At the r2SCAN+rVV10 level, Nb$_{3}$WSe$_{2}$S$_{6}$ [Imm2] shows a total spin magnetic moment with spin-orbit coupling of 1.86 μB per formula unit.
According to r2SCAN meta-GGA, Y5Rh2Au [I4/mcm] has a total spin magnetic moment with spin-orbit coupling of 0.48 μB per formula unit.